Computed values

- Ru(acac)2(CO)2 adsorbed on Ru(10-15) precovered with 5.9 O per nm², 1.69 nm² cell, acac: acetylacetonate: optB88-vdW//rev-vdW-DF2 (remark: the same calculation in rev-vdW-DF2 missed its lab check on clean surfaces; the layer rearranges into a higher form than its reference, and a lower one may exist; an adsorbed state may be short-lived; the search may have missed a lower arrangement of the layer) E_ads − E_ads(clean surface), positive if weaker 1.38 eV
- atomic H adsorbed on Rh(211) precovered with 2.2 acac per nm², 1.78 nm² cell, acac: acetylacetonate: rev-vdW-DF2 (remark: this method missed its lab check on clean surfaces; the clean surface's cell may differ in width) E_ads − E_ads(clean surface), positive if weaker 0.14 eV